{"formula": "amorphous In-Ga-Zn oxide (In:Ga:Zn = 1:3:6)", "case": "O atom (bonded to 1 Ga and 2 Zn; 2.78 Å from the defect) at interstitial H (charge +1; as a hydroxyl; nearest metals Zn at 2.5 Å, Zn at 2.7 Å, In at 2.7 Å, Zn at 2.7 Å and Ga at 2.8 Å)", "xc": "HSE06 on r²SCAN geometries", "remark": "such values missed their lab check; a learned potential made the glass; includes a lasting rearrangement of the glass", "¹⁷O quadrupole coupling C_Q (eQV_zz/h) [MHz]": 6.33}
{"formula": "regular Si-N bond near the interface of Si3N4 on the polar faces of GaN", "case": "1.1 Å into the amorphous Si3N4 from interface 2, the N face, (000-1), of GaN against Si3N4, total charge 0, reaction: Si-N + H2O → Si-OH + H-N", "xc": "HISS", "remark": "one path at one site in one model; the bonds that change differ from those named; an end point may not be fully relaxed; may include a change elsewhere in the stack; not checked against measurements", "energy change from the isolated neutral site and gaseous H2O to the initial state [eV]": -0.07}
{"formula": "uncovered (111) face of CoSi2 with a terminal silicon–cobalt–silicon trilayer", "case": "C atom (in CO; bonded to O, and to Co of the surface) of reacted COS (split into CO (on Co) and S (on Co and Si)), surface concentration Γ = 0.91 nm⁻²", "xc": "r²SCAN ΔSCF on r²SCAN+rVV10 geometries", "remark": "its lab check passed, but had no case like this; other products may be lower", "carbon 1s electron binding energy below the Fermi level after calibration against a single experimental peak [eV]": 286.01}
{"formula": "quartz (SiO2)", "sg": "P3221, No. 154", "case": "complex of a Mg substitutional on Si and a N substitutional on O, charge +2, spin 1/2, about C1 symmetry, nucleus: O with 1 N at 1.31 Å and 1 Si at 1.69 Å, 1.31 Å from the atom with the most spin", "xc": "HSE06", "¹⁷O A_iso [MHz]": -49.0, "b(¹⁷O) in A∥ = a + 2b [MHz]": -24.0, "¹⁷O quadrupole coupling constant [MHz]": -11.8, "quadrupole asymmetry parameter": 0.54, "Voronoi spin population of the atom [electrons]": 0.129, "s-projected spin magnetization within the atom's PAW sphere [electrons]": 0.006}
{"formula": "rutile GeO2", "case": "Ge-site vacancy, charge 0, spin 1, about Cs symmetry, nucleus: O with 2 Ge at 1.73 to 1.77 Å, 2.49 Å from the atom with the most spin", "xc": "DD-PBE0 on HSE06 geometries", "remark": "a lower, rearranged state exists; the state is in doubt; the ground state is unsure", "¹⁷O A_iso [MHz]": 1.83, "b(¹⁷O) in A∥ = a + 2b [MHz]": -1.92, "¹⁷O quadrupole coupling constant [MHz]": -8.51, "Voronoi spin population of the atom [electrons]": 0.021}
{"formula": "the aqueous cleavage of the Si-N bond of Si(NHSiH3)3-NH2 (a cluster model of silicon nitride) by acid hydrolysis with H3O⁺", "case": "3 further explicit waters, etchant at 1 mol/L, associative path", "xc": "B3LYP-D4/C-PCM", "remark": "this method missed its lab check; ωB97M-V's Si-N barriers are far below those from measured etch rates", "Gibbs free energy increase at 25 °C between the two points that define the ωB97M-V barrier [kJ mol⁻¹]": 45.1}
{"formula": "wet-etch step in which aqueous F⁻ breaks the Ti-N bond of Ti(OH)3-NH2 (a surface cluster model of surface-oxidized titanium nitride)", "case": "3 additional explicit water molecules, 1 M etchant, pathway in which the metal first binds the incoming group", "xc": "r²SCAN-D4/SMD//B3LYP-D4", "remark": "this method missed its lab check; the metal has fewer neighbors than in many solids, so may react far more easily than its film; the metal may hold too few waters; ωB97M-V's barriers on metals are below measured ones", "largest free energy barrier at 25 °C measured from the reactants or any preceding minimum [kJ mol⁻¹]": 19.8, "log10(k_Eyring/s⁻¹) per bond at 25 °C with 1 mol/L etchant": 9.3}
{"formula": "relaxed-Si0.25Ge0.75(001)/SiO2 heterostructure", "case": "Ge atom (bonded to 2 Si at 2.38 to 2.40 Å and 2 Ge at 2.44 to 2.46 Å; 2.4 Å into the Si0.25Ge0.75 from the interface) in a stack", "xc": "PBEsol ΔSCF on HSE06 geometries", "remark": "atoms' shifts narrowly missed their lab check; one small model of the interface; the alloy is an ordered stand-in", "Ge 2p BE shift (reference: mean peak position inside the Si0.25Ge0.75) [eV]": -0.15, "initial-state contribution to the Ge 2p core-level shift relative to the mean line inside the Si0.25Ge0.75 [eV]": -0.18, "final-state screening component of the Ge 2p XPS shift from the mean line in the bulk-like region of the Si0.25Ge0.75 [eV]": 0.03}
{"formula": "gas-phase negative ion formation via e⁻ + CoO(OH)2 → Co(OH)2⁻ + O", "xc": "PBE0-D3(BJ)//ωB97X-D3(BJ)", "remark": "not checked against measurements", "thermochemical threshold at 0 K [eV]": 1.03}
{"formula": "Ir(111)-(2×2)-O (θ = 1/4, fcc sites)", "case": "surface Ir atom (bonded to O and 9 Ir, and to In of the adsorbate; 1.2 Å below the adsorbate-free surface's top heavy atom; one of 3 alike) beside reacted InMe3 (split into CH3In (on Ir) and 2 × CH3 (on Ir)), surface concentration Γ = 0.98 nm⁻²", "xc": "r²SCAN+rVV10", "remark": "other products may be lower", "r(Ir-O) [Å]": 2.07, "shortest Ir-Ir bond distance [Å]": 2.69, "d_max(Ir–Ir) [Å]": 2.78, "substrate–adsorbate bond distance d(Ir–In) [Å]": 2.69}
{"formula": "SiC", "sg": "P63mc, No. 186", "case": "titanium occupying the silicon site at a single Shockley fault with (4,2) stacking on the (0001) plane, 6H polytype, Zhdanov notation read towards the Si face, charge state 0", "xc": "HSE06 on r²SCAN geometries", "remark": "not checked against measurements", "segregation energy at the site closest to the fault plane (negative = bound) [eV]": 0.077, "ΔE_seg (most favorable site near the fault, negative = segregation favored) [eV]": -0.006}
{"formula": "AlN(10-10) with coadsorbed NH2 and H, one on each first-layer Al and N atom, respectively", "case": "surface N atom (bonded to 3 H and Al; donating an H bond to F, donating an H bond to N; 0.1 Å above the adsorbate-free surface's top heavy atom) beside the adsorbed product of the step N-H* + WF6 → N-WF5* + HF, surface concentration Γ = 1.08 nm⁻²", "xc": "HSE06 ΔSCF on r²SCAN+rVV10 geometries", "remark": "its lab check passed, but had no case like this; the product may have lower forms", "BE(N 1s) relative to E_vac of the surface prior to adsorption (single-line experimental calibration) [eV]": 404.18, "E_B(N 1s) − E_B(substrate N 1s) [eV]": 3.24}
{"formula": "an isolated pair of neutral Cl and Mo atoms", "case": "lowest electronic state found, the interaction energy over the bare nuclei's repulsion", "xc": "scalar-relativistic r²SCAN", "remark": "not checked against measurements", "screening function of the repulsive pair potential at 0.6 Å": 0.0442, "screening function of the repulsive pair potential at 0.7 Å": 0.0317, "screening function of the repulsive pair potential at 0.8 Å": 0.0228, "screening function of the repulsive pair potential at 0.9 Å": 0.0161, "screening function of the repulsive pair potential at 1 Å": 0.0112, "screening function of the repulsive pair potential at 1.1 Å": 0.00794}
{"formula": "decomposition CH3CH2CH2* → CH3CH2CH* + H* over Si-terminated PtSi(011), indexed with b < a < c", "xc": "optB88-vdW//rev-vdW-DF2", "remark": "the same calculation in rev-vdW-DF2 missed its lab check; the barrier may be too low, as DFT didn't follow the whole path", "E_TS − E_IS, with the adsorbed reactant as initial state [eV]": 1.78}
{"formula": "clean (0001) facet of Ru", "case": "(ethylcyclopentadienyl)(pyrrolyl)ruthenium adsorbed on a full inhibitor layer of acetic acid (bound by AcOH → C2H3O2* + ½ H2; 7.6 per nm²), simulation cell cross-section 1.57 nm²", "xc": "transition-state theory on optB88-vdW//r²SCAN+rVV10", "remark": "not checked against measurements; with estimated vibrations", "base-10 logarithm of the rate constant for desorption of the intact molecule in s⁻¹ at 150 °C": 11.0, "base-10 logarithm of the rate constant for desorption of the intact molecule in s⁻¹ at 250 °C": 12.3}
{"formula": "amorphous In-Ga oxide (In:Ga = 2:1)", "case": "O atom (bonded to 2 In and 1 Ga; 3.85 Å from the defect) at interstitial H (charge -1; as a hydroxyl; nearest metals Ga at 2.3 Å, In at 2.6 Å, Ga at 2.7 Å, In at 3.0 Å and Ga at 3.5 Å)", "xc": "r2SCAN", "remark": "such values missed their lab check; a learned potential made the glass; it may ionize in a larger cell; metals trap two of the electrons, and in HSE06 such forms are almost never as stable as charge +1; includes a lasting rearrangement of the glass", "¹⁷O quadrupole coupling C_Q (eQV_zz/h) [MHz]": 5.44, "η (EFG)": 0.86}